formula & symmetry & theory & density of electronic states g(E) within roughly 0.4 eV on either side of the Fermi level [states/eV per atom] \\
\hline
BiY2O2 & I4/mmm & r2SCAN+SOC & 0.126 \\